crystal, symmetry, method, modulus of rigidity (G) [GPa], Young's modulus E [GPa]
tetragonal Cu9Na, "P4/nmm, no. 129", r2SCAN+rVV10, 25, 65